compound, system, theory, remark, result
"germanium-doped cubic BN (space group F-43m), 3.12% N-site substitution, 2.7×10²¹ cm⁻³", "non-SOC calculation, ordered array of charge-neutral dopants, undoped r2SCAN cell parameters, dopant point group 3m", LAK on r2SCAN geometries, "not checked against measurements; another form is close in energy, and other methods may prefer it", "computed second-lowest majority-spin in-gap impurity band, mean energy above the VBM 1.99 eV; computed lowest energy of the second-lowest majority-spin impurity band in the forbidden gap, measured from the valence-band maximum 1.81 eV; computed top edge of the second-lowest spin-majority impurity band in the band gap relative to the valence band maximum 2.23 eV; filling of the second-lowest majority-spin impurity band in the gap 100 %; share on Ge of the second-lowest majority-spin impurity band in the gap 34 %; fraction of the second-lowest majority-spin in-gap impurity band localized on the neighbors of Ge 27 %"
β-Ga2O3 (C2/m) with 4.17% Se occupancy of the Ga sublattice (N_Se = 1.6×10²¹ cm⁻³), "neutral dopants periodically arranged on Cs sites with 4-fold oxygen coordination, undoped lattice constants from r2SCAN, SOC omitted", HSE06 on r2SCAN geometries, "not checked against measurements; another form is close in energy, and other methods may prefer it", "computed second-lowest majority-spin in-gap impurity band, mean energy above the VBM 1.90 eV; computed lowest energy of the second-lowest majority-spin impurity band in the forbidden gap, measured from the valence-band maximum 1.86 eV; computed top edge of the second-lowest spin-majority impurity band in the band gap relative to the valence band maximum 1.93 eV; filling of the second-lowest majority-spin impurity band in the gap 100 %; share on Se of the second-lowest majority-spin impurity band in the gap 47 %; fraction of the second-lowest majority-spin in-gap impurity band localized on the neighbors of Se 38 %"
"Re-doped InGaZnO4 (R3m, 11.1% of Zn sites substituted, 1.4×10²¹ cm⁻³)", "crystal with Ga and Zn in separate layers, ordered array of neutral dopants, lattice fixed at undoped r2SCAN, site symmetry 1, no SOC", LAK on r2SCAN geometries, "not checked against measurements; another form is close in energy, and other methods may prefer it", "computed second-lowest majority-spin in-gap impurity band, mean energy above the VBM 1.21 eV; computed lowest energy of the second-lowest majority-spin impurity band in the forbidden gap, measured from the valence-band maximum 1.19 eV; computed top edge of the second-lowest spin-majority impurity band in the band gap relative to the valence band maximum 1.23 eV; filling of the second-lowest majority-spin impurity band in the gap 100 %; share on Re of the second-lowest majority-spin impurity band in the gap 66 %; fraction of the second-lowest majority-spin in-gap impurity band localized on the neighbors of Re 21 %"